Calculated properties

crystal	system	theory	remark	result
amorphous Si3N4 with surface densities of 4.3 NH2 and 4.3 NH per nm²	reaction NH2* + AcOH → OAc* + NH3 (AcOH = acetic acid), at a gas pressure of 10 Pa, in a 1.16 nm² simulation cell	transition-state theory on rev-vdW-DF2//r2SCAN+rVV10	this method missed its lab check on sticking probabilities; an unconfirmed saddle; its edge-sharing tetrahedra may be unusually reactive; one patch of a glass that a learned potential made; the slab has a lower form; with estimated vibrations	log10 of the net turnover frequency in s⁻¹ at 150 °C, neglecting competing reactions -0.1; log10 of the net turnover frequency in s⁻¹ at 250 °C, neglecting competing reactions -0.2; log10 of the net turnover frequency in s⁻¹ at 350 °C, neglecting competing reactions -0.3; log10 of the net turnover frequency in s⁻¹ at 450 °C, neglecting competing reactions -0.3
non-crystalline SiO2 with 4.1 surface OH groups per square nanometer	reaction Ru(chd)(CO)3 → Ru(chd)(CO)2* + CO (Ru(chd)(CO)3 = tricarbonyl(1,3-cyclohexadiene)ruthenium) at a full inhibitor layer of butylphosphonic acid (bound by BuPO3H2 + OH* → PC4H10O3* + H2O; 3.4 per nm²), at a gas pressure of 10 Pa, in a 1.45 nm² simulation cell	transition-state theory on rev-vdW-DF2//r2SCAN+rVV10	not checked against measurements; from a constrained structure, not a true saddle; one patch of a glass that a learned potential made; the final products' energy is unknown; the slab has a lower form; with estimated vibrations	log10 of the net turnover frequency in s⁻¹ at 150 °C, neglecting competing reactions -45.1; log10 of the net turnover frequency in s⁻¹ at 250 °C, neglecting competing reactions -36.6; log10 of the net turnover frequency in s⁻¹ at 350 °C, neglecting competing reactions -30.7
non-crystalline HfO2 with 6.7 surface OH groups per square nanometer	reaction O-H* + Hf(NMe2)4 → O-Hf(NMe2)3* + HNMe2 (Hf(NMe2)4 = tetrakis(dimethylamido)hafnium) at a full inhibitor layer of trichloro(propyl)silane (bound by Si(nPr)Cl3 + H* → SiC3H7Cl2* + HCl; 2.5 per nm²), at a gas pressure of 10 Pa, in a 1.19 nm² simulation cell	transition-state theory on r2SCAN+rVV10	not checked against measurements; a higher saddle may lie on the way; a surface atom is drawn up, over an unknown barrier; an unconfirmed saddle; one patch of a glass that a learned potential made; other bonds change too; the separated products may be too high; with estimated vibrations	log10 of the net turnover frequency in s⁻¹ at 150 °C, neglecting competing reactions -19.3; log10 of the net turnover frequency in s⁻¹ at 250 °C, neglecting competing reactions -16.9; log10 of the net turnover frequency in s⁻¹ at 350 °C, neglecting competing reactions -15.2
clean ruthenium (0001) surface	reaction HfCl4 → HfCl3* + Cl* at a full inhibitor layer of 1,3-dimethylimidazol-2-ylidene (bound by IMe → C5H7N2* + ½ H2; 3.8 per nm²), at a gas pressure of 10 Pa, in a 1.57 nm² simulation cell	transition-state theory on rev-vdW-DF2//r2SCAN+rVV10	not checked against measurements; an unconfirmed saddle; the product can fall back, so it assumes a further step that takes 1 s; with estimated vibrations	log10 of the net turnover frequency in s⁻¹ at 150 °C, neglecting competing reactions -24.9; log10 of the net turnover frequency in s⁻¹ at 250 °C, neglecting competing reactions -22.6; log10 of the net turnover frequency in s⁻¹ at 350 °C, neglecting competing reactions -21.1
non-crystalline Al2O3 with 7.2 surface OH groups per square nanometer	reaction [C6H5S]* + MoO2Cl2 → Cl* + [C6H5S]MoO2Cl at a full inhibitor layer of benzenethiol (bound by PhSH + OH* → C6H5S* + H2O; 2.7 per nm²), at a gas pressure of 10 Pa, in a 1.11 nm² simulation cell	transition-state theory on rev-vdW-DF2//r2SCAN+rVV10	not checked against measurements; from a constrained structure, not a true saddle; one patch of a glass that a learned potential made; the slab has a lower form; with estimated vibrations	log10 of the net turnover frequency in s⁻¹ at 250 °C, neglecting competing reactions 4.2; log10 of the net turnover frequency in s⁻¹ at 400 °C, neglecting competing reactions 4.0; log10 of the net turnover frequency in s⁻¹ at 550 °C, neglecting competing reactions 3.5
clean tungsten (110) surface	reaction Hf(NMe2)4 → C8H23HfN4* + H* (by C-H scission; Hf(NMe2)4 = tetrakis(dimethylamido)hafnium) at a full inhibitor layer of hexamethyldisilazane (bound by SiMe3(NHSiMe3) → Si2C6H18N* + ½ H2; 2.0 per nm²), at a gas pressure of 10 Pa, in a 1.48 nm² simulation cell	transition-state theory on r2SCAN+rVV10	not checked against measurements; a product has no bond to the surface, and might desorb; an unconfirmed saddle; assumes that the H is carried off; the inhibitors move aside, over an unknown barrier; with estimated vibrations	log10 of the net turnover frequency in s⁻¹ at 150 °C, neglecting competing reactions -14.2; log10 of the net turnover frequency in s⁻¹ at 250 °C, neglecting competing reactions -12.8; log10 of the net turnover frequency in s⁻¹ at 350 °C, neglecting competing reactions -11.8
model native oxide of Cu: Cu2O(100), bridging OH coverage 5.6 per nm²	reaction [C4H10O3P]* + Ru(tmm)(CO)3 → [C4H10O3P]Ru(tmm)(CO)2* + CO (Ru(tmm)(CO)3 = tricarbonyl(trimethylenemethane)ruthenium) at a full inhibitor layer of butylphosphonic acid (bound by BuPO3H2 + OH* → PC4H10O3* + H2O; 5.6 per nm²), at a gas pressure of 10 Pa, in a 1.43 nm² simulation cell	transition-state theory on optB88-vdW//r2SCAN+rVV10	not checked against measurements; from a constrained structure, not a true saddle; the final products' energy is unknown; with estimated vibrations	log10 of the net turnover frequency in s⁻¹ at 150 °C, neglecting competing reactions -77.8; log10 of the net turnover frequency in s⁻¹ at 250 °C, neglecting competing reactions -63.1; log10 of the net turnover frequency in s⁻¹ at 350 °C, neglecting competing reactions -53.1